Simulation summary

compound	symmetry	theory	CBM effective mass [m0]
YPuO4	P4/mmm	r2SCAN meta-GGA	1.80
monoclinic PbIBr₂	C2/m	r2SCAN+rVV10	4.10
arsenopyrite-type RuSbTe	-	r2SCAN meta-GGA	2.20
triclinic MgMnV(PO₄)₂F₂	P1	r2SCAN+U	47.00